Calculated properties

Calculations on wurtzite Zn0.67Mg0.33O with Se on 2.08% of the anion sites (stress-free, one quasi-random Zn32Mg16O47Se cell) with r²SCAN+rVV10 yield a Q_Bader(Zn), mean of 1.26 e, a Q_Bader(Mg), mean of 1.74 e, a Q_Bader(O), mean of -1.43 e and a Q_Bader(Se), mean of -0.93 e. With r²SCAN+rVV10, we obtain for layered hexagonal ZnO alloyed with Mg (16.7% of the cation sublattice), flat layers imposed (clamped to the wurtzite phase's (0001) plane at +1% biaxial strain, one quasi-random Zn40Mg8O48 cell) a Q_Bader(Zn), mean of 1.30 e, a Q_Bader(Mg), mean of 1.74 e and a Q_Bader(O), mean of -1.37 e. With r²SCAN+rVV10, we obtain for monoclinic (P21/c) Hf0.5Zr0.5O2 with Zn on 3.12% of the cation sites and compensating vacancies on 1.56% of the O sites (stress-free, one quasi-random Zr16Hf15ZnO63 cell) a Q_Bader(Zn), mean of 1.37 e, a Q_Bader(Hf), mean of 2.72 e, a Q_Bader(Zr), mean of 2.68 e and a Q_Bader(O), mean of -1.35 e. With r²SCAN+rVV10, we obtain for layered hexagonal ZnO alloyed with Mg (50% of the cation sublattice), flat layers imposed (clamped to the wurtzite phase's (0001) plane at +3% biaxial strain, one quasi-random Zn24Mg24O48 cell) a Q_Bader(Zn), mean of 1.29 e, a Q_Bader(Mg), mean of 1.74 e and a Q_Bader(O), mean of -1.52 e. With r²SCAN+rVV10, we obtain for layered hexagonal (held flat) ZnO with Mg on 4.17% of the cation sites (stress-free, one quasi-random Zn46Mg2O48 cell) a Q_Bader(Zn), mean of 1.31 e, a Q_Bader(Mg), mean of 1.75 e and a Q_Bader(O), mean of -1.33 e. With r²SCAN+rVV10, we obtain for wz-Zn₀.₆₇Mg₀.₃₃O with La and compensating vacancies on 12.5% and 6.25% of the cation lattice sites, respectively (stress-free, one quasi-random Zn23Mg16La6O48 cell) a Q_Bader(Zn), mean of 1.26 e, a Q_Bader(Mg), mean of 1.74 e, a Q_Bader(La), mean of 2.07 e and a Q_Bader(O), mean of -1.44 e. Calculations on tin-doped, cation-deficient Zn₀.₆₇Mg₀.₃₃O, hexagonal BN-like polymorph with planarity enforced, 2.08% dopant and 2.08% compensating vacancies on cation sites (stress-free, one quasi-random Zn30Mg16SnO48 cell) with r²SCAN+rVV10 yield a Q_Bader(Zn), mean of 1.30 e, a Q_Bader(Mg), mean of 1.74 e, a Q_Bader(Sn), mean of 2.46 e and a Q_Bader(O), mean of -1.45 e. With r²SCAN+rVV10, we obtain for wurtzite ZnO with Cd on 25% of the cation sites (stress-free, one quasi-random Zn36Cd12O48 cell) a Q_Bader(Zn), mean of 1.29 e, a Q_Bader(Cd), mean of 1.21 e and a Q_Bader(O), mean of -1.27 e. Calculations on a random zinc-blende ZnSe0.75S0.25 alloy with DFT-r2SCAN yield a ⟨q_Bader(Zn)⟩ of 0.87 e, a ⟨q_Bader(Se)⟩ of -0.84 e and a ⟨q_Bader(S)⟩ of -0.96 e. Calculations on wurtzite Zn0.67Mg0.33O with Be on 16.7% of the cation sites (stress-free, one quasi-random Zn24Mg16Be8O48 cell) with r²SCAN+rVV10 yield a Q_Bader(Zn), mean of 1.27 e, a Q_Bader(Mg), mean of 1.73 e, a Q_Bader(Be), mean of 1.76 e and a Q_Bader(O), mean of -1.51 e. With r²SCAN+rVV10, we obtain for Mg-doped wurtzite ZnO with Mg on 33.3% of cation sites ((0001) film at -2% biaxial strain, one quasi-random Zn32Mg16O48 cell) a Q_Bader(Zn), mean of 1.28 e, a Q_Bader(Mg), mean of 1.73 e and a Q_Bader(O), mean of -1.43 e. Calculations on t-Hf₀.₅Zr₀.₅O₂:Zn (P42/nmc) with 3.12% Zn on the cation sublattice and 1.56% charge-compensating V_O on the O sublattice (clamped to the polar phase's (001) plane at 0% biaxial strain, in its own lowest orientation, one quasi-random Zr16Hf15ZnO63 cell) with r²SCAN+rVV10 yield a Q_Bader(Zn), mean of 1.35 e, a Q_Bader(Hf), mean of 2.73 e, a Q_Bader(Zr), mean of 2.69 e and a Q_Bader(O), mean of -1.36 e. With r²SCAN+rVV10, we obtain for layered hexagonal (held flat) ZnO (clamped to the wurtzite phase's (0001) plane at 0% biaxial strain) a Q_Bader(Zn), mean of 1.31 e and a Q_Bader(O), mean of -1.31 e. Calculations on wurtzite Zn0.67Mg0.33O with Be on 8.33% of the cation sites (stress-free, one quasi-random Zn28Mg16Be4O48 cell) with r²SCAN+rVV10 yield a Q_Bader(Zn), mean of 1.27 e, a Q_Bader(Mg), mean of 1.73 e, a Q_Bader(Be), mean of 1.77 e and a Q_Bader(O), mean of -1.47 e. With r²SCAN+rVV10, we obtain for Mg-doped wurtzite ZnO with Mg on 25% of cation sites (stress-free, one quasi-random Zn36Mg12O48 cell) a Q_Bader(Zn), mean of 1.28 e, a Q_Bader(Mg), mean of 1.73 e and a Q_Bader(O), mean of -1.39 e. With r²SCAN+rVV10, we obtain for wurtzite ZnO with Na on 8.33% of the cation sites and Al on 8.33% of the cation sites (stress-free, one quasi-random Zn40Na4Al4O48 cell) a Q_Bader(Zn), mean of 1.28 e, a Q_Bader(Na), mean of 0.85 e, a Q_Bader(Al), mean of 2.56 e and a Q_Bader(O), mean of -1.36 e.